{"compound": "tetragonal Ir₄Rh(110) surface", "space_group": "#87", "system": "4.3 Å thick film", "method": "r²SCAN", "average nearest-neighbor distance ⟨d_NN⟩ [Å]": 2.569, "film thickness (nucleus to nucleus) [Å]": 3.060, "minimum nearest-neighbour distance [Å]": 2.563}